DFT results

Q: What does PET-OMat-S (machine-learned potential) give for GaH4InNa2 (Amm2, #38) (+2.4% uniaxial deformation along [001])?
A: The E(ε) − E(0) is 0.904 meV/atom and the uniaxial stress (tension positive) is 0.710 GPa.

Q: What does PBEsol give for SSe3TeZn5 (Cm, #8) (+2% (001) biaxial strain)?
A: The E(ε) − E(0) is 4.655 meV/atom and the ⟨σ_∥⟩ (tension positive) is 1.613 GPa.

Q: What does optB88-vdW give for rock-salt BaO (+2.4% (001) biaxial strain)?
A: The E(ε) − E(0) is 10.83 meV/atom and the ⟨σ_∥⟩ (tension positive) is 3.138 GPa.

Q: What does r2SCAN+SOC give for kesterite Cu2S4SnZn (+1% uniaxial deformation along [001])?
A: The E(ε) − E(0) is 0.336 meV/atom and the uniaxial stress (tension positive) is 0.550 GPa.

Task: estimate the PBEsol result for Pb7Sn3 (C2/m, #12) (+2% (001) biaxial strain) (remark: doubtful).
Answer: E(ε) − E(0) 5.851 meV/atom

Task: estimate the vdW-DF3-opt1 result for As2Mg2PSbSi2 (C2, #5) (+1.5% (001) biaxial strain).
Answer: E(ε) − E(0) 3.197 meV/atom and ⟨σ_∥⟩ (tension positive) 1.497 GPa

Task: estimate the r²SCAN result for PbSSeSn (Pmm2, #25) (+2% (100) biaxial strain).
Answer: E(ε) − E(0) 5.478 meV/atom and ⟨σ_∥⟩ (tension positive) 1.512 GPa

Q: What does PET-OMAD-S (machine-learned potential) give for AgGa2Zr (P4/mmm, #123) (+3% (001) biaxial strain)?
A: The E(ε) − E(0) is 10.55 meV/atom and the ⟨σ_∥⟩ (tension positive) is 3.158 GPa.

Q: What does MACE-MPA-0+D3(BJ) (machine-learned potential) give for ZrS2 (R-3m) (+1.5% biaxial strain in the (0001) plane)?
A: The E(ε) − E(0) is 5.033 meV/atom and the ⟨σ_∥⟩ (tension positive) is 2.269 GPa.

Task: estimate the PET-OMat-S (machine-learned potential) result for AgHgMg2Zn2 (C2/m, #12) (+2.25% (001) biaxial strain).
Answer: E(ε) − E(0) 5.219 meV/atom and ⟨σ_∥⟩ (tension positive) 1.823 GPa

Q: What does HSE06 give for ordered Ge0.5Si2.5C (Pmm2, #25) (+3.6% strain along the [100] axis, no transverse cell relaxation)?
A: The E(ε) − E(0) is 15.66 meV/atom and the uniaxial stress (tension positive) is 9.108 GPa.

Q: What does r²SCAN give for As3SbSn2Zn2 (C2, #5) (-0.8% (001) biaxial strain)?
A: The E(ε) − E(0) is 1.121 meV/atom and the ⟨σ_∥⟩ (tension positive) is -0.852 GPa.

Q: What does PET-OMat-S (machine-learned potential) give for ilmenite-type NiO3Ti (+4.5% strain along the [1-100] axis, no transverse cell relaxation) (remark: not the ground state)?
A: The E(ε) − E(0) is 19.13 meV/atom and the uniaxial stress (tension positive) is 12.71 GPa.

Task: estimate the GFN1-xTB (tight binding) result for face-centered cubic Pd (+2.4% uniaxial deformation along [110]).
Answer: E(ε) − E(0) -0.240 meV/atom and uniaxial stress (tension positive) 0.663 GPa

Task: estimate the GFN1-xTB (tight binding) result for open-framework Si (Si24) (Cmcm) (+1.6% uniaxial strain along [010], other dimensions held).
Answer: E(ε) − E(0) 2.780 meV/atom and uniaxial stress (tension positive) 2.302 GPa

Task: estimate the HISS result for Co2MgTa (P4/mmm, #123) (ε_biax = +1.6% in the (001) plane, all other strains zero) (remark: doubtful).
Answer: E(ε) − E(0) 6.789 meV/atom and ⟨σ_∥⟩ (tension positive) 4.404 GPa

Q: What does vdW-DF give for rhombohedral KNbO3 (+1% (10-10) biaxial strain)?
A: The E(ε) − E(0) is 0.946 meV/atom and the ⟨σ_∥⟩ (tension positive) is 0.726 GPa.

Q: What does PET-OMat-S (machine-learned potential) give for Ca2GaIn3Te8 (Pm, #6) (ε_biax = +3.6% in the (010) plane, all other strains zero)?
A: The E(ε) − E(0) is 14.46 meV/atom and the ⟨σ_∥⟩ (tension positive) is 1.607 GPa.

Task: estimate the r²SCAN result for Cs4TlBr5 (I4) (-0.5% biaxial strain in the (001) plane).
Answer: E(ε) − E(0) 0.252 meV/atom and ⟨σ_∥⟩ (tension positive) -0.173 GPa

Q: What does r2SCAN+SOC give for GaIn3P3Sb (R3m, #160) (+1.5% uniaxial deformation along [1-100])?
A: The E(ε) − E(0) is 1.708 meV/atom and the uniaxial stress (tension positive) is 1.388 GPa.

Q: What does PET-OMat-S (machine-learned potential) give for AgGaGeSe4 (I-4, #82) (+2.4% uniaxial deformation along [100])?
A: The E(ε) − E(0) is 1.392 meV/atom and the uniaxial stress (tension positive) is 0.684 GPa.

Q: What does SevenNet-l3i5 (machine-learned potential) give for CaWO4 (I41/a) (+3% uniaxial strain along [001])?
A: The E(ε) − E(0) is 3.043 meV/atom and the uniaxial stress (tension positive) is 2.306 GPa.

Task: estimate the PBEsol result for Ba3O9PbZr2 (P-3m1, #164) (-1.5% (0001) biaxial strain).
Answer: E(ε) − E(0) 5.802 meV/atom and ⟨σ_∥⟩ (tension positive) -4.212 GPa

Q: What does PBEsol give for I4InK2Na (P2/m, #10) (+0.75% uniaxial deformation along [010])?
A: The E(ε) − E(0) is 0.082 meV/atom and the uniaxial stress (tension positive) is 0.088 GPa.

Task: estimate the GFN1-xTB (tight binding) result for rutile-type O2Ru (strained +1.8% in shear between [110] and [001]).
Answer: E(ε) − E(0) 0.801 meV/atom and τ 1.328 GPa

Task: estimate the PET-OMat-S (machine-learned potential) result for As2Ga4InSb3 (R3m, #160) (+1.5% strain along the [0001] axis, no transverse cell relaxation).
Answer: E(ε) − E(0) 1.919 meV/atom and uniaxial stress (tension positive) 1.410 GPa

Q: What does r²SCAN give for B2BaO6Sn (R-3, #148) (ε_biax = -1.5% in the (0001) plane, all other strains zero)?
A: The E(ε) − E(0) is 5.946 meV/atom and the ⟨σ_∥⟩ (tension positive) is -5.066 GPa.

Task: estimate the r²SCAN result for alpha-PbO2-type GeO2 (strained +3% in shear between [010] and [100]).
Answer: E(ε) − E(0) 4.555 meV/atom and τ 5.314 GPa

Task: estimate the r2SCAN+D3(BJ) result for Bi2O2Se (I4/mmm, #139) (-0.5% uniaxial deformation along [100]).
Answer: E(ε) − E(0) 0.192 meV/atom and uniaxial stress (tension positive) -0.666 GPa

Task: estimate the optB88-vdW result for rhombohedral BaBiO3 (R-3, #148) (-1.6% uniaxial deformation along [0001]).
Answer: E(ε) − E(0) 1.774 meV/atom and uniaxial stress (tension positive) -2.077 GPa

Q: What does AM05 give for Cs2H4Mg (I4/mmm, #139) (+0.8% uniaxial deformation along [100])?
A: The E(ε) − E(0) is 0.135 meV/atom and the uniaxial stress (tension positive) is 0.266 GPa.

Task: estimate the MEAM (force field) result for B2 MnNi (+1.5% uniaxial deformation along [111]).
Answer: E(ε) − E(0) 1.809 meV/atom and uniaxial stress (tension positive) 3.267 GPa